Calculated properties

At the LDA against the same structure relaxed again level, cubic Fe-Al compound Fe$_{3}$Al (Fm$\bar{3}$m) (compare: structure) shows a LDA energy relative to the lower-energy structure reported for its trial of 9 meV per atom.